1. TiHf2Se5S [Cm]: r2SCAN (remark: doubtful: it includes the strain energy of another functional's geometry) energy of mixing ΔE_mix (reference states: Hf2TiS6 and Hf2TiSe6, both in space group C2/m) 5.716 meV per atom